First-principles data

isolated Co adatom on F-covered Si(111) (F bound 1:1 to the top-layer Si atoms); r2SCAN+rVV10 (remark: the adatom is metastable, as it's lower once it enters or rearranges the surface; it lies within the top layers, so is no ordinary adatom; may depend on the cell and k-mesh; an idealized termination); minimum adatom–Si distance in the ground-state adsorption geometry 2.26 Å; z_ad − z_top(clean) at the lowest-energy site -2.21 Å; Bader charge at the lowest-energy site -0.29 e; magnitude of the adatom's Hirshfeld magnetic moment (spin only) at the lowest-energy site 0.57 μB